{"compound": "LaGaOSe₂", "space_group": "Pca2₁", "method": "DFT-r2SCAN", "maximum longitudinal piezoelectric modulus e [C/m²]": 0.12, "maximum longitudinal piezoelectric strain coefficient [pC/N]": 1.7, "highest piezoelectric d constant for shear deformation [pC/N]": 3.9, "hydrostatic charge coefficient dh (absolute value) [pC/N]": 1.0, "maximum longitudinal piezoelectric voltage coefficient g33* [mV m/N]": 13.3, "square of the maximum thickness-mode electromechanical coupling factor [%]": 0.1}
{"compound": "ordered ZnSe₀.₈S₀.₂", "space_group": "R3m", "method": "DFT-r2SCAN", "maximum longitudinal piezoelectric modulus e [C/m²]": 0.04, "maximum longitudinal piezoelectric strain coefficient [pC/N]": 0.4, "highest piezoelectric d constant for shear deformation [pC/N]": 0.6, "hydrostatic charge coefficient dh (absolute value) [pC/N]": 0.1, "maximum longitudinal piezoelectric voltage coefficient g33* [mV m/N]": 5.1, "square of the maximum thickness-mode electromechanical coupling factor [%]": 0.0}
{"compound": "Sr₂YCu₂GaO₇", "space_group": "Ima2", "method": "r2SCAN and HSE06", "maximum longitudinal piezoelectric modulus e [C/m²]": 0.66, "maximum longitudinal piezoelectric strain coefficient [pC/N]": 3.1, "highest piezoelectric d constant for shear deformation [pC/N]": 5.1, "hydrostatic charge coefficient dh (absolute value) [pC/N]": 0.7, "maximum longitudinal piezoelectric voltage coefficient g33* [mV m/N]": 21.4, "square of the maximum thickness-mode electromechanical coupling factor [%]": 1.1}
{"compound": "NdAl3(BO3)4", "space_group": "R32", "method": "DFT-r2SCAN", "maximum longitudinal piezoelectric modulus e [C/m²]": 0.96, "maximum longitudinal piezoelectric strain coefficient [pC/N]": 6.1, "highest piezoelectric d constant for shear deformation [pC/N]": 13.4, "hydrostatic charge coefficient dh (absolute value) [pC/N]": 0.0, "maximum longitudinal piezoelectric voltage coefficient g33* [mV m/N]": 60.8, "square of the maximum thickness-mode electromechanical coupling factor [%]": 2.6}
{"compound": "Al₂SeS₂", "space_group": "I4₁md", "method": "r2SCAN+rVV10 and r2SCAN", "maximum longitudinal piezoelectric modulus e [C/m²]": 0.15, "maximum longitudinal piezoelectric strain coefficient [pC/N]": 2.7, "highest piezoelectric d constant for shear deformation [pC/N]": 5.1, "hydrostatic charge coefficient dh (absolute value) [pC/N]": 1.7, "maximum longitudinal piezoelectric voltage coefficient g33* [mV m/N]": 49.5, "square of the maximum thickness-mode electromechanical coupling factor [%]": 0.6}
{"compound": "HgCd₂Te₃", "space_group": "Cmc2₁", "method": "r2SCAN+rVV10 and r2SCAN", "maximum longitudinal piezoelectric modulus e [C/m²]": 0.09, "maximum longitudinal piezoelectric strain coefficient [pC/N]": 3.1, "highest piezoelectric d constant for shear deformation [pC/N]": 7.2, "hydrostatic charge coefficient dh (absolute value) [pC/N]": 1.1, "maximum longitudinal piezoelectric voltage coefficient g33* [mV m/N]": 27.1, "square of the maximum thickness-mode electromechanical coupling factor [%]": 0.1}
{"compound": "C₄H₇KO₆", "space_group": "Cc", "method": "r2SCAN+rVV10 and r2SCAN", "maximum longitudinal piezoelectric modulus e [C/m²]": 0.67, "maximum longitudinal piezoelectric strain coefficient [pC/N]": 11.8, "hydrostatic charge coefficient dh (absolute value) [pC/N]": 6.2, "maximum longitudinal piezoelectric voltage coefficient g33* [mV m/N]": 252, "square of the maximum thickness-mode electromechanical coupling factor [%]": 10.3, "peak electromechanical coupling k² of the shear thickness mode [%]": 4.7}
{"compound": "Cu₂BeSiS₄", "space_group": "I-42m", "method": "DFT-r2SCAN", "maximum longitudinal piezoelectric modulus e [C/m²]": 0.07, "maximum longitudinal piezoelectric strain coefficient [pC/N]": 0.6, "highest piezoelectric d constant for shear deformation [pC/N]": 1.8, "hydrostatic charge coefficient dh (absolute value) [pC/N]": 0.0, "maximum longitudinal piezoelectric voltage coefficient g33* [mV m/N]": 8.2, "square of the maximum thickness-mode electromechanical coupling factor [%]": 0.0}